DFT-PBEsol gives the (100) face of CoMnBaP2 (I-4m2, tetragonal) (7.6 Å slab) an E_vac − EF of 3.73 eV. DFT (r2SCAN) gives a substitutional P impurity at the O site (PO) (site 1 of 2) in hexagonal TiBaO3 (P6_3/mmc, hexagonal) (site fraction 1/18) (remark: doubtful: the moment doesn't fit the electron count, so bands are partly filled on this k-mesh) a total spin magnetic moment of the cell of 0.760 Bohr magnetons and a largest local magnetic moment (spin contribution) of 0.393 Bohr magnetons.